Computed values

* KHCl2 in R-3m: DD-r2SCANH calculated energy band gap 9.2 eV
* La₂Hf₂O₇ in C2/m: r2SCAN+D3(BJ)-ATM calculated energy band gap 4.6 eV [lab value: La2Hf2O7 (amorphous): optical gap = 5.45 eV (film, indirect, annealed at 900 C, transmittance Tauc plot)]